Crystal & Symmetry & Case & Method & Vacuum work function [eV] \\
\hline
WPt$_{2}$ intermetallic & Cmcm & (001) slab, film 9.0 angstroms in thickness & HSE03 & 5.44 \\
YMnSiN & - & (100)-oriented slab, about 7 Å thick, orientation given in the ordered crystal's axes, with cobalt in place of the outermost manganese & PBEsol & 3.70 \\
WSb$_{2}$S (010) surface & C2/m & film 7.9 angstroms in thickness & r2SCAN+SOC & 4.38 \\
titanium vanadium arsenide TiVAs & P4/nmm & (100) slab, film 5.3 angstroms in thickness & HSE06 & 4.02 \\
YIrBi & P-62m & (10-10) surface, 19.7 Å film & r2SCAN & 3.24 \\
AuCu2 & I4/mmm & (110) surface, 6.5 Å film & N12 & 4.53 \\
barium palladium oxide Ba$_{2}$PdO$_{3}$ & Immm & (001) slab, film 13.2 angstroms in thickness & LDA & 2.59 \\
Rh2Co3Ni & P3m1 & (11-20) surface, 5.1 Å film & vdW-DF-cx & 4.39 \\
tungsten silicide W$_{3}$Si$_{4}$ & I4/mmm & (100) slab, film 6.3 angstroms in thickness & PBEsol & 4.61 \\
Y$_{3}$CuZn$_{2}$ intermetallic & P4/mmm & (110) slab, film 9.8 angstroms in thickness & r2SCAN & 3.44 \\
NbIr$_{5}$Ga$_{4}$ intermetallic & P4/mmm & (110) slab, film 4.2 angstroms in thickness & r2SCAN & 4.90 \\
MgRh$_{3}$In$_{2}$ intermetallic & P-3m1 & (10-10) slab, film 15.5 angstroms in thickness & MS-PBEl & 4.22 \\